MnPd₄In₃ (No. 123) was studied in r2SCAN, where its energy of formation equals -0.56 eV per atom.
V5Ga (Cmmm) was studied in r2SCAN, where its energy of formation equals -0.17 eV per atom.
LaNb₂Ni₉ (No. 166) was studied in r2SCAN, where its energy of formation equals -0.19 eV per atom.
Na₅AuSe₁₂ (No. 4) was studied in r2SCAN+rVV10, where its energy of formation equals -0.59 eV per atom.